Simulation summary

| Formula | System | Functional | Remark | Energy of the saddle point relative to the starting site, without zero-point energy [eV] |
|---|---|---|---|---|
| O out-diffusion at the Ir(111) surface | 1.7 O atoms/nm², from the lowest-energy site at a depth of 2.15–4.3 Å to the lowest-energy site within 2.15 Å below the surface | RPBE on rescaled rev-vdW-DF2 geometries | not checked against measurements; magnetic, but relaxed without spin; the saddle leads to a state with a displaced host atom; not the effective barrier, as the route passes a lower minimum that would trap the atom | 1.87 |